Simulation summary

* Nb(110) deposited on MgF2(110): r2SCAN+rVV10 (remark: this method failed a lab check: a work of adhesion's change between two substrates) W_sep 0.830 J/m^2, work of adhesion (capped at twice the metal surface energy) 0.832 J/m^2, angle of contact 132 deg
* R-3m BaSiF6(10-10) on R-3c AlF3(01-12): r2SCAN+rVV10 W_sep 0.696 J/m^2, minimum atom–atom distance between film and substrate 1.86 Å, interfacial dipole shift -1.88 eV
* monoclinic ScAl3N4(010) [wurtzite (11-20)] covered by cubic ZrRh3(110): r2SCAN+rVV10 (remark: this method failed a lab check: work of separation) W_sep 2.44 J/m^2
* cubic Si(111) covered by tetragonal SnO2(100), lattice match 3: r2SCAN+rVV10 W_sep 2.85 J/m^2, minimum atom–atom distance between film and substrate 1.64 Å, interfacial dipole shift 1.08 eV
* Cd0.5Zn0.5Se–Mg0.75Zn0.25Se heterointerface, (001) orientation, at the in-plane lattice constant of InP: HSE06 with spin–orbit coupling conduction band step from Cd0.5Zn0.5Se to Mg0.75Zn0.25Se 0.738 eV, valence band step from Mg0.75Zn0.25Se to Cd0.5Zn0.5Se 0.620 eV, theoretical Eg(Zn0.5Cd0.5Se) 1.75 eV, theoretical Eg(Zn0.25Mg0.75Se) 3.11 eV
* a-HfSiO4/Mg interface: r²SCAN (remark: a learned potential made the glass; this method failed a lab check: effective work function on HfO₂) effective workfunction Φ_eff 3.62 eV
* Fm-3m NaF(100) on P21/c LaVO4(010): r2SCAN+rVV10 W_sep 0.485 J/m^2, minimum atom–atom distance between film and substrate 2.25 Å, interfacial dipole shift -1.17 eV
* ZnTe0.8125S0.1875–GaSb0.75As0.25 heterointerface, (110) orientation, at the in-plane lattice constant of InAs0.4375P0.5625: HSE06 with spin–orbit coupling valence band step from GaSb0.75As0.25 to ZnTe0.8125S0.1875 -0.813 eV, theoretical Eg(ZnS0.1875Te0.8125) 1.85 eV, theoretical Eg(GaAs0.25Sb0.75) 0.583 eV
* a-ZrO2/Y3Au interface: r2SCAN with HSE06 band edges (remark: a learned potential made the glass; doubtful) p-type SBH 4.31 eV
* rhombohedral Ga2O3(10-11) covered by orthorhombic SrSi6N8(100): r2SCAN+rVV10 W_sep 2.82 J/m^2, minimum atom–atom distance between film and substrate 1.67 Å, interfacial dipole shift 0.765 eV
* Pnnm PtGe2(010) on P21/c HfO2(11-1): r2SCAN+rVV10 with HSE06 band edges (remark: this method failed a lab check: a barrier's change between two metals on one substrate) n-type SBH 2.04 eV, p-type SBH 3.62 eV
* hexagonal MnAs(10-11) covered by hexagonal Hf(0001): r2SCAN+rVV10 W_sep 3.37 J/m^2, minimum atom–atom distance between film and substrate 2.56 Å, work function of Hf minus that of MnAs -0.387 eV
* monoclinic ScNbO4(11-1) on a monoclinic ZrO2(11-1) substrate: r2SCAN+rVV10 with HSE06 band edges valence band step from ZrO2 to ScNbO4 -0.322 eV, conduction band step from ZrO2 to ScNbO4 -0.387 eV
* C49-TiSi2 contact on CdTe(110): r2SCAN with HSE06 band edges (remark: this method failed a lab check: a barrier's change between two contacts on one III–V crystal; this method failed a lab check: a barrier's change between two nitrides or other such compounds on Si or Ge) n-type SBH 0.133 eV, p-type SBH 1.11 eV
* fcc Cu(111)/rhombohedral CdCl2(0001) interface: r2SCAN+rVV10 with HSE06 band edges (remark: this method failed a lab check: a barrier's change between two metals on one substrate) n-type SBH 0.468 eV, p-type SBH 4.39 eV
* cubic CaS(100) covered by L12 CuAu3(100): r2SCAN+rVV10 minimum atom–atom distance between film and substrate 2.58 Å, interfacial dipole shift 1.85 eV
* CaHfO3 (R-3, no. 148): DD-RSH-CAM with spin-orbit coupling theoretical DD-RSH-CAM direct–fundamental gap difference Eg,dir − Eg 0.07 eV
* rhombohedral Al2O3(01-12) on a half-Heusler LiZnN(110) substrate: r2SCAN+rVV10 with HSE06 band edges valence band step from LiZnN to Al2O3 -2.89 eV, conduction band step from LiZnN to Al2O3 3.41 eV
* vertical MgAl2S4/HfNCl heterostructure of monolayers: r2SCAN+rVV10 interlayer adhesion energy 12.8 meV/Å², interlayer spacing 3.46 Å, dipole-induced potential step at the interface 0.0242 eV
* trigonal TiS2(0001) covered by trigonal MgBr2(0001): r2SCAN+rVV10 W_sep 0.209 J/m^2, minimum atom–atom distance between film and substrate 3.42 Å, interfacial dipole shift -0.143 eV
* rock-salt CdO(100) covered by cubic YP(100): r2SCAN+rVV10 minimum atom–atom distance between film and substrate 2.25 Å, interfacial dipole shift -0.0424 eV
* hexagonal NbN(10-12) covered by fcc Pd(100), lattice match 2: r2SCAN+rVV10 W_sep 4.60 J/m^2, minimum atom–atom distance between film and substrate 2.51 Å, work function of Pd minus that of NbN 1.12 eV
* β-Ga1.75In0.25O3–β-Ga2O3 heterointerface, (−201) orientation, at the in-plane lattice constant of β-Ga2O3: a dielectric-dependent hybrid with spin–orbit coupling conduction band step from β-Ga1.75In0.25O3 to β-Ga2O3 0.0345 eV, theoretical Eg(β-Ga1.75In0.25O3) 4.87 eV, theoretical Eg(β-Ga2O3) 5.05 eV
* tetragonal PdSe(001) covered by cubic NaF(100): r2SCAN+rVV10 W_sep 0.359 J/m^2, minimum atom–atom distance between film and substrate 2.23 Å, interfacial dipole shift -1.10 eV
* Zn2Cr7SbSe2S6 (P-31m, no. 162): r²SCAN calculated density 5.08 g cm⁻³, E_hull (compound itself excluded from the hull) 167 meV per atom, energy of cohesion 3.56 eV atom⁻¹, Fermi-level density of states 0.37 per eV per atom
* vertical ZrS2/MoSe2 heterostructure of monolayers: r2SCAN+rVV10 with HSE06 band edges conduction band step from MoSe2 to ZrS2 -1.13 eV
* Hf5Ti4 (P63/mcm): r²SCAN calculated density 10.01 g cm⁻³, E_hull (compound itself excluded from the hull) 48 meV per atom, energy of cohesion 5.58 eV atom⁻¹, Fermi-level density of states 0.72 per eV per atom
* P63/mmc BN(0001) on P-3m1 BaMg2Sb2(0001): r2SCAN+rVV10 with HSE06 band edges valence band step from BaMg2Sb2 to BN -3.01 eV, conduction band step from BaMg2Sb2 to BN 1.34 eV
* Fm-3m SrO(100) on I4/mmm SrO2(001), fit 2: r2SCAN+rVV10 W_sep 0.456 J/m^2, minimum atom–atom distance between film and substrate 2.60 Å, interfacial dipole shift -0.388 eV
* cubic TaIr3(110) covered by L12 NbIr3(110), lattice match 2: r2SCAN+rVV10 W_sep 7.71 J/m^2, minimum atom–atom distance between film and substrate 2.74 Å, work function of NbIr3 minus that of TaIr3 0.548 eV
* fcc Ni(110)/rhombohedral GaF3(10-14) interface: r2SCAN+rVV10 with HSE06 band edges (remark: this method failed a lab check: a barrier's change between two metals on one substrate) n-type SBH 2.08 eV, p-type SBH 5.69 eV
* cubic Li2S(111) covered by body-centered tetragonal In(101): r2SCAN+rVV10 (remark: this method failed a lab check: work of separation) W_sep 0.386 J/m^2